cubic GeF₄ (germanium(IV) fluoride) (space group #217), under an applied pressure of 6 GPa / HSE06+D3 (remark: without LO-TO splitting) / highest zone-center phonon frequency 771 cm-1
tetragonal Ca-Au-Cd compound CaAuCd₃ (space group #107) / r²SCAN / density of states within about 0.2 eV of the Fermi level 0.484 states/eV per atom
Tl2Au2Se3S (space group Amm2) / HSE06 / volume 28 Å³/atom
L10 iron platinum, +1% [100] uniaxial strain / MEAM (force field) (remark: without LO-TO splitting) / highest zone-center phonon frequency 224 cm-1
orthorhombic Ru-Pt-Ni compound Ru₂PtNi (space group #65), (100)-plane biaxial strain: +2.4% / vdW-DF3-opt2 / volume 14 Å³/atom
tetragonal C₄GeSi₃Zr₂ (space group #119) / TM / density of states within about 0.2 eV of the Fermi level 0.161 states/eV per atom
CaMgAgAuCd (space group C2221) / PET-OMAD-S (machine-learned potential) / volume 22 Å³/atom
tetragonal LaAgSi (lanthanum silver silicide) (space group #109) / LDA / density of states within about 0.2 eV of the Fermi level 0.823 states/eV per atom